Computed values

crystal  space group  system  experiment  functional  remark  result
SnZnSeTe  P63mc  2D form, 1 ML  -  sX-LDA  -  calculated smallest direct gap 2.214 eV
monoclinic YNbO4  -  Ag_Nb, 1 out of 4  undoped YNbO4 (C2/c): optical gap 4.3 eV (luminescence excitation spectrum)  r²SCAN+rVV10  -  calculated widest gap near the Fermi level 2.529 eV; calculated gap between filled and empty levels 0.985 eV
(100)-oriented Cr4Ru surface  I4/m  9.6 Å thick film  -  r²SCAN  -  density of states within about 0.2 eV of the Fermi level 0.939 states/eV per atom
CsAgTeS3  P21/c  -  -  AM05  doubtful: it includes the strain energy of another functional's geometry  formation energy -0.4 eV per atom
Ag2BrCl3  Pm  -  -  HSE06+D3(BJ)  -  calculated band gap 0.0 eV
InGaPAs  P-4m2  Ge_P (next to 4 In), 1 out of 8  -  PBEsol+D3(BJ)  -  calculated widest gap near the Fermi level 0.227 eV; calculated gap between filled and empty levels 0.000 eV
VPt9Pd2  P4/mmm  Cr_V, 1 out of 4  -  GGA-PBEsol  -  density of states within about 0.4 eV of the Fermi level 1.272 states/eV per atom; spin polarisation near the Fermi level 7.29 %; largest spin moment on one atom 2.643 μB
ScOI  C2/m  sheet, 1 layer  -  LDA  -  hole mass (harmonic mean over directions) 0.467 m_e
Y2IrRh3Ge4  C222  Bi_Ge (next to 1 Ge and 4 Rh), 1 out of 12  -  optB88-vdW  doubtful: it includes the strain energy of another functional's geometry  substitution energy 2.0 eV
La3HfBi5  P63/mcm  Zr_La, 1 out of 12  -  GGA-PBEsol  doubtful  density of states within about 0.4 eV of the Fermi level 0.382 states/eV per atom
Ca2Hf3ZrIr4  C222  -  -  SevenNet-0 (machine-learned potential)  -  formation energy -0.7 eV per atom
Ti5NbAl2C4  P3m1  neutral Nb vacancy, 48-atom cell, from the pure elements  -  r²SCAN  -  formation energy 4.9 eV